r2SCAN run on Zr7Co2Pd2 (Imm2) finished: real part of the dielectric function at 633 nm = -2.0, imaginary part of the dielectric constant at a wavelength of 633 nm = 22
r2SCAN run on HfZrTa2Sn2 (I4mm) finished: real part of the dielectric function at 633 nm = 1.1, imaginary part of the dielectric constant at a wavelength of 633 nm = 21
r2SCAN run on LaPd2Al3 (P6/mmm) finished: real part of the dielectric function at 633 nm = 0.11, imaginary part of the dielectric constant at a wavelength of 633 nm = 16
r2SCAN run on CaPt5P (P4/mmm) finished: real part of the dielectric function at 633 nm = 3.3, imaginary part of the dielectric constant at a wavelength of 633 nm = 26
r2SCAN run on Cr3Si-type Mo3Sn finished: real part of the dielectric function at 633 nm = 9.8, imaginary part of the dielectric constant at a wavelength of 633 nm = 33
r2SCAN run on MgNi2Zn (Fm-3m) finished: real part of the dielectric function at 633 nm = -8.6, imaginary part of the dielectric constant at a wavelength of 633 nm = 14
r2SCAN run on TiTa5Nb2 (I4/mmm) finished: real part of the dielectric function at 633 nm = -4.7, imaginary part of the dielectric constant at a wavelength of 633 nm = 8.3
r2SCAN run on CrB-type VB finished: real part of the dielectric function at 633 nm = -0.02, imaginary part of the dielectric constant at a wavelength of 633 nm = 20